Compound  Method  Remark  Result
two H trapped at one O vacancy in amorphous In–Ga–Zn–O with an In:Ga:Zn cation ratio of 2:1:2  DFT-r2SCAN  a learned potential made the glass; not checked against measurements  standard deviation of the minimum single-jump activation energy across sites (H hopping among metals, charge 0) 0.22 eV
oxygen vacancy (V_O) in amorphous indium gallium zinc oxide with In:Ga:Zn = 5:1:3  HISS  a learned potential made the glass; not checked against measurements  σ(Em,min) over sites, single vacancy hop, q = +2 0.43 eV
an O vacancy in amorphous Ga-Zn oxide (Ga:Zn = 1:5)  HSE06 (relaxed in HSE06)  a learned potential made the glass; not checked against measurements; in r2SCAN it would probably ionise first at most sites; a larger cell would probably lower r2SCAN's barrier at most sites  σ(Em,min) over sites, single vacancy hop, q = 0 0.59 eV
an O vacancy holding two H in amorphous In-Ga oxide (In:Ga = 1:2)  DFT-r2SCAN  a learned potential made the glass; not checked against measurements  standard deviation of the minimum single-jump activation energy across sites (H hopping among metals, charge 0) 0.39 eV
H interstitial in amorphous In-Zn-O (In:Zn = 1:3)  HSE06 (relaxed in HSE06)  a learned potential made the glass; not checked against measurements; in r2SCAN it would probably ionise first at some sites; a larger cell would probably lower r2SCAN's barrier at some sites  standard deviation of the minimum single-jump activation energy across sites (H hopping among metals, charge -1) 0.36 eV
V_O defect in amorphous Ga-Zn oxide, Ga/Zn = 1/2  HSE06 (relaxed in HSE06)  a learned potential made the glass; not checked against measurements  σ(Em,min) over sites, single vacancy hop, q = +2 0.32 eV
one H substituting for O in amorphous In-Ga-Zn oxide (In:Ga:Zn = 1:3:2)  HSE06 (relaxed in HSE06)  a learned potential made the glass; not checked against measurements  site-to-site standard deviation of the minimum single-hop barrier from metal-bound H to a hydroxyl, q = +1 0.21 eV; standard deviation of the minimum single-jump activation energy across sites (H hopping among metals, charge +1) 0.81 eV
an O vacancy in amorphous In-Ga-Zn oxide (In:Ga:Zn = 3:1:2)  HISS  a learned potential made the glass; not checked against measurements  σ(Em,min) over sites, single vacancy hop, q = +2 0.31 eV
an O vacancy holding two H in amorphous In-Ga-Zn oxide (In:Ga:Zn = 1:2:1)  DFT-HSE06  a learned potential made the glass; not checked against measurements; a larger cell would probably lower r2SCAN's barrier at some sites  standard deviation across sites of the lowest single-step barrier for H2 formation from two metal-bound H atoms in charge state 0 0.24 eV
an O vacancy holding two H in amorphous In-Ga-Zn oxide (In:Ga:Zn = 1:3:6)  DFT-HSE06  a learned potential made the glass; not checked against measurements; a larger cell would probably lower r2SCAN's barrier at some sites  standard deviation across sites of the lowest single-step barrier for H2 formation from two metal-bound H atoms in charge state 0 0.48 eV
H_i in a-In-Ga-Zn-O (In:Ga:Zn = 2:3:1)  HISS  a learned potential made the glass; not checked against measurements; only 13 of 32 sites gave a value; in r2SCAN it would probably ionise first at some sites; a larger cell would probably lower r2SCAN's barrier at some sites  site-to-site standard deviation of the minimum single-hop barrier from metal-bound H to a hydroxyl, q = -1 0.47 eV
an O vacancy in amorphous InGaZnO4 (cooled at 3 K/ps)  DD-PBE0  a learned potential made the glass; not checked against measurements; in r2SCAN it would probably ionise first at most sites; a larger cell would probably lower r2SCAN's barrier at most sites  σ(Em,min) over sites, single vacancy hop, q = 0 0.53 eV
an O vacancy holding two H in amorphous Ga-Zn oxide (Ga:Zn = 5:1)  HSE06 (relaxed in HSE06)  a learned potential made the glass; not checked against measurements  standard deviation of the minimum single-jump activation energy across sites (H hopping among metals, charge 0) 0.28 eV; site-to-site spread (one standard deviation) of the lowest elementary-hop barrier from two metal-coordinated H to one metal-coordinated H plus a hydroxyl in the 0 charge state 0.29 eV; standard deviation across sites of the lowest single-step barrier for H2 formation from two metal-bound H atoms in charge state 0 0.29 eV
an O vacancy holding two H in amorphous In-Ga-Zn oxide (In:Ga:Zn = 2:1:1)  HSE06 (relaxed in HSE06)  a learned potential made the glass; not checked against measurements; a larger cell would probably lower r2SCAN's barrier at some sites  standard deviation across sites of the lowest single-step barrier for H2 formation from two metal-bound H atoms in charge state 0 0.23 eV
V_O-2H complex in a-InGaO with In:Ga = 1:5  HSE06 (relaxed in HSE06)  a learned potential made the glass; not checked against measurements  standard deviation of the minimum single-jump activation energy across sites (H hopping among metals, charge 0) 0.38 eV; site-to-site spread (one standard deviation) of the lowest elementary-hop barrier from two metal-coordinated H to one metal-coordinated H plus a hydroxyl in the 0 charge state 0.37 eV; standard deviation across sites of the lowest single-step barrier for H2 formation from two metal-bound H atoms in charge state 0 0.28 eV
H interstitial in amorphous In-Ga-O (In:Ga = 3:1)  HSE06 (relaxed in HSE06)  a learned potential made the glass; not checked against measurements; in r2SCAN it would probably ionise first at some sites  standard deviation of the minimum single-jump activation energy across sites (H hopping among metals, charge -1) 0.33 eV
H interstitial in amorphous In-Zn-O (In:Zn = 1:5)  DD-PBE0  a learned potential made the glass; not checked against measurements; only 9 of 24 sites gave a value; a larger cell would probably lower r2SCAN's barrier at most sites  site-to-site standard deviation of the minimum single-hop barrier from metal-bound H to a hydroxyl, q = -1 0.21 eV
two H trapped at one O vacancy in amorphous In–Ga–Zn–O with an In:Ga:Zn cation ratio of 5:1:6  HISS  a learned potential made the glass; not checked against measurements  standard deviation of the minimum single-jump activation energy across sites (H hopping among metals, charge 0) 0.54 eV
H_i in a-In-Ga-Zn-O (In:Ga:Zn = 2:1:3)  HSE06 (relaxed in HSE06)  a learned potential made the glass; not checked against measurements; only 10 of 28 sites gave a value; in r2SCAN it would probably ionise first at some sites; a larger cell would probably lower r2SCAN's barrier at most sites  site-to-site standard deviation of the minimum single-hop barrier from metal-bound H to a hydroxyl, q = -1 0.32 eV
interstitial H in amorphous Ga-Zn oxide (Ga:Zn = 1:1)  DD-PBE0  a learned potential made the glass; not checked against measurements; in r2SCAN it would probably ionise first at some sites; a larger cell would probably lower r2SCAN's barrier at some sites  site-to-site standard deviation of the minimum single-hop barrier from metal-bound H to a hydroxyl, q = -1 0.41 eV
amorphous Ga2O3 with an O vacancy  DD-PBE0  a learned potential made the glass; not checked against measurements; in r2SCAN it would probably ionise first at most sites; a larger cell would probably lower r2SCAN's barrier at most sites  σ(Em,min) over sites, single vacancy hop, q = 0 0.68 eV
an O vacancy holding one H in amorphous In-Zn oxide (In:Zn = 1:2)  HSE06 (relaxed in HSE06)  a learned potential made the glass; not checked against measurements; in r2SCAN it would probably ionise first at some sites  site-to-site standard deviation of the minimum single-hop barrier from metal-bound H to a hydroxyl, q = +1 0.47 eV; standard deviation of the minimum single-jump activation energy across sites (H hopping among metals, charge +1) 0.70 eV
H_i in a-In-Ga-Zn-O (In:Ga:Zn = 1:1:2)  DD-PBE0  a learned potential made the glass; not checked against measurements  SD over sites of the lowest one-hop proton transfer barrier to another O, charge state +1 0.24 eV
interstitial H in amorphous In-Ga-Zn oxide (In:Ga:Zn = 1:4:1)  DFT-r2SCAN  a learned potential made the glass; not checked against measurements  SD over sites of the lowest one-hop proton transfer barrier to another O, charge state +1 0.24 eV